Q: What does vdW-DF2 give for a neutral As vacancy (next to 2 Ti and 4 W) in As₂TiW (Imm2) (under +1% of biaxial strain in the (010) plane ({100} on the underlying tetragonal axes), 36-atom cell) (remark: doubtful)?
A: The cell spin magnetic moment is 0.004 μ_B and the largest on-site spin moment is 0.001 μ_B.

Q: What does PBEsol give for the alpha-tungsten diphosphide(1 0 0) surface (11.1 Å film)?
A: The work function φ is 4.70 eV.

Task: estimate the EAM (force field) result for a neutral single vacancy in cobalt (I4/mmm) (under +2.4% of biaxial strain in the (001) plane, 27-atom cell, from the pure elements).
Answer: defect formation enthalpy ΔHf 1.67 eV
When Co (P63/mmc) is measured, the vacancy formation energy is 1.34 eV (positron angular correlation).

Q: What does optB88-vdW give for a neutral Se antisite on the Pt site (next to 3 S and 3 Se) in Pt₃S₂Se₄ (P3̄m1) (36-atom cell) (remark: doubtful: the average over energy may be far from the value at the Fermi level itself, and can even change the other way)?
A: The electronic DOS in a window of about ±0.4 eV centered on the Fermi energy is 0.223 states/eV per atom.